DFT results

1. bare GaN(10-10), surface Ga atom (bonded to 3 N, and to C of the adsorbate; 0.2 Å above the adsorbate-free surface's top heavy atom) beside reacted AlMe2Cl (split into CH3AlCl (on Ga and N) and CH3 (on Ga)), coverage 1.01 per nm²: r²SCAN on r²SCAN+rVV10 geometries (remark: other products may be lower) ground-state Bader charge of Ga 1.48 e, Bader charge of Ga with the core hole (hole charge included) 1.77 e